{"formula": "glassy Ga2O3", "case": "O atom (bonded to 4 Ga; 2.65 Å from the defect) at an O vacancy holding one H (charge -1; as H on metal; the missing O was bonded to 3 Ga; nearest metals Ga at 1.7 Å, Ga at 1.9 Å, Ga at 2.2 Å, Ga at 2.7 Å and Ga at 3.2 Å)", "xc": "r2SCAN meta-GGA", "remark": "not checked against measurements; a learned potential made the glass; metals trap two of the electrons, and in HSE06 such forms are almost never as stable as charge +1; without the cell's charged background, about 0.2 eV higher per unit of positive charge; with the core hole its sign may differ", "initial-state O 1s binding energy relative to the average for oxygen in the defect-free film [eV]": 0.12, "initial-state contribution to the O 1s binding energy shift, referenced to the same atom with no defect present [eV]": 0.08}
{"formula": "neutral Be atom interacting with a neutral Ru atom in vacuum", "case": "lowest state identified, spin-unrestricted SCF", "xc": "scalar-relativistic r2SCAN", "number of unpaired electrons (nα − nβ) at r = 0.125 Å": 0.00, "number of unpaired electrons (nα − nβ) at r = 0.15 Å": 0.00, "number of unpaired electrons (nα − nβ) at r = 0.2 Å": 0.00, "number of unpaired electrons (nα − nβ) at r = 0.25 Å": 0.00, "number of unpaired electrons (nα − nβ) at r = 0.3 Å": 0.00, "number of unpaired electrons (nα − nβ) at r = 0.35 Å": 0.00}
{"formula": "cadmium-doped HfO2 in the polar Pca2_1 phase, Cd on 3.12% of cation sites with compensating V_O on 1.56% of O sites", "case": "zero external stress, one Hf31CdO63 SQS supercell, one domain, index 1 for the long axis and 3 for the polar axis, pointing along P relative to fluorite", "xc": "r2SCAN+rVV10", "remark": "not checked against measurements", "elastic stiffness coefficient c44 (Voigt notation) [GPa]": 92, "elastic stiffness coefficient c55 (Voigt notation) [GPa]": 91, "elastic stiffness coefficient c66 (Voigt notation) [GPa]": 129}
{"formula": "bare non-crystalline InGaZnO4", "case": "N atom (bonded to 2 C and In, and to Ga of the surface) of intact adsorbed In(NMe2)3, adsorbate coverage of 0.86 per nm²", "xc": "PBEsol ΔSCF on r2SCAN+rVV10 geometries", "remark": "its lab check passed, but had no case like this; one small patch, and a learned potential made the glass", "N 1s core-electron binding energy (CEBE) from the adsorbate-free substrate's vacuum level on a scale anchored to one measured line [eV]": 404.30}
{"formula": "benzaldehyde adsorbed on bare TiN(100)", "case": "0.86 intact molecules per nm²", "xc": "rev-vdW-DF2", "remark": "the same calculation in r2SCAN+rVV10 missed its lab check", "adsorption energy, defined as E(adsorbate/surface) − E(surface) − E(free adsorbate) [eV]": -1.87}
{"formula": "non-crystalline In–Ga–Zn oxide with [In]:[Ga]:[Zn] = 1:1:4", "case": "O atom (bonded to 1 In and 3 Zn; to 3 Zn without the defect; 3.99 Å from the defect) at an O vacancy (charge +2; the missing O was bonded to 1 In, 1 Ga and 2 Zn; nearest metals Ga at 2.0 Å, Zn at 2.1 Å, Zn at 2.6 Å, In at 2.7 Å and Zn at 3.2 Å)", "xc": "HSE06 on r2SCAN geometries", "remark": "such values missed their lab check; a learned potential made the glass; includes a lasting rearrangement of the glass; the sign means little, as η is near 1", "¹⁷O NMR quadrupolar coupling parameter C_Q [MHz]": 2.09}
{"formula": "dangling bond on a germanium atom with two Ge and one O nearest neighbors, in the vicinity of the SiO2/Ge(001) interface", "case": "distance from interface 1 into the Ge: 0.6 Å", "xc": "TASK", "remark": "one site in one model; one charge is only metastable; the same calculation in HSE06 failed its lab check on Si and SiC", "energy of the +1/0 charge transition level above the valence-band maximum of germanium [eV]": -0.24, "energy of the +1/-1 charge transition level above the valence-band maximum of germanium [eV]": -0.16, "energy of the 0/-1 charge transition level above the valence-band maximum of germanium [eV]": -0.08}
{"formula": "OH-terminated amorphous Al2O3 (7.2 OH nm⁻²)", "case": "1,3-diisopropylimidazol-2-ylidene adsorbed, supercell area 2.22 nm², p_gas = 10 Pa", "xc": "transition-state theory on rev-vdW-DF2//r2SCAN+rVV10", "remark": "not checked against measurements; one patch of a glass that a learned potential made; the slab has a lower form", "log10 θeq of the intact molecule at 250 °C, neglecting reactions": 0.0}
{"formula": "structure consisting of two bcc Mo(110) leads separated by 4 monolayers of bcc W(110)", "case": "listed bottom to top, strain ≤ 0.4%, close-packed rows parallel", "xc": "RPBE", "remark": "the same calculation in r2SCAN missed its lab check; an idealized interface", "Wad of the W/upper Mo interface [J/m²]": 5.73}
{"formula": "solid Ta(C9H20N3)(NMe2)4 (C9H20N3 has SMILES CCN=C([N-]C(C)(C)C)N(C)C)", "case": "molecular solid, space group: P21/c, formula units per primitive cell: 4", "xc": "PBE0-D4//rev-vdW-DF2", "remark": "the same calculation in rev-vdW-DF2 missed its lab check on differences between like compounds", "electronic energy change on sublimation (no vibrational terms) [kJ mol⁻¹]": 99.0, "solid-to-gas enthalpy change at 298 K [kJ mol⁻¹]": 96.3, "D4 term of the sublimation energy excluding zero-point and thermal effects [kJ mol⁻¹]": 116.2}
{"formula": "adlayer of vtms on Al-terminated θ-CuAl2(001)", "case": "1.46 nm² cell, vtms: vinyltrimethylsilane, SiC5H12", "xc": "rev-vdW-DF2", "remark": "not checked against measurements", "average adsorption energy per adsorbate at a coverage of 0.7 nm⁻² (negative if bound) [eV]": -1.48, "average adsorption energy per adsorbate at a coverage of 1.4 nm⁻² (negative if bound) [eV]": -1.53, "average adsorption energy per adsorbate at a coverage of 2.1 nm⁻² (negative if bound) [eV]": -1.50, "average adsorption energy per adsorbate at a coverage of 2.7 nm⁻² (negative if bound) [eV]": -1.52}
{"formula": "titanium disilicide", "sg": "Fddd", "case": "hafnium diffusion via vacancies, substitutional on the Ti site, paired with V_Ti, lattice parameters a < b < c", "xc": "r2SCAN meta-GGA", "Bader charge of Hf in the lowest-energy configuration [e]": 1.32, "μ(Hf) in the lowest-energy state [Bohr magnetons]": 0.0, "defect relaxation volume in the ground state [Å3]": 3.1, "d_min(Hf-Si) in the lowest-energy configuration [Å]": 2.61, "d_min(Hf-Ti) in the lowest-energy configuration [Å]": 3.16}